First-principles data

crystal  case  theory  remark  result
amorphous In-Ga oxide (In:Ga = 1:1)  O atom (neighbours Ga at 1.86 Å (which has 4 O), Ga at 1.93 Å (4 O), In at 2.15 Å (5 O); 2.95 Å from the defect) at an O vacancy holding one H (charge 0; as H on metal; the missing O was bonded to 1 In and 2 Ga; nearest metals In at 1.6 Å, Ga at 2.0 Å, Ga at 2.7 Å, Ga at 3.5 Å and In at 3.7 Å)  LAK on r²SCAN geometries  not checked against measurements; a learned potential made the glass; this form is never the stable one in HSE06  ¹⁷O Fermi contact term -47.6 MHz; ¹⁷O hyperfine principal value (smallest in magnitude) -36.6 MHz; intermediate-magnitude principal value of the ¹⁷O hyperfine tensor -36.7 MHz; ¹⁷O hyperfine principal value (largest in magnitude) -69.5 MHz
(La, Ga) co-substituted perovskite CaTiO₃ (2 La on Ca sites and 2 Ga on Ti sites per 8 formula units)  one quasi-random cell, stress-free, space group Pm, pseudocubic axes a ≤ b ≤ c, single domain at 0 K and fixed strain  PBEsol  the same calculation in r2SCAN+rVV10 missed its lab check; the perovskite cell's tilts and polarity may come from its cation order; seems to include a switch that may be irreversible; the cell is polar, so this may be a frozen ferroelectric's response; r2SCAN+rVV10 overestimates undoped CaTiO3's permittivity  large-signal εr (E ∥ b, ±1 MV/cm) 133; electric-field-induced polarisation at 1 MV/cm along the stiffer of +b and −b 8.98 μC/cm2; energy stored per unit volume in a 1 MV/cm field along the stiffer of the ±b directions 3.38 J/cm³; induced polarization ΔP at E = 1 MV/cm in the more polarizable sense of b 14.41 μC/cm2; stored energy density at 1 MV/cm along the b axis for the softer field polarity 3.74 J/cm³
gas-phase ion-pair formation e⁻ + MgMeCl → MgCl⁺ + CH3⁻ + e⁻  -  PBE0-D3(BJ)//ωB97X-D3(BJ)  not checked against measurements  thermodynamic energy threshold E_thr at 0 K 10.48 eV
C2H2 adsorbed on bare anatase TiO2(101)  coverage 0.86 per nm², intact  r²SCAN+rVV10  -  shift in the local vacuum level above the surface upon adsorption -0.26 eV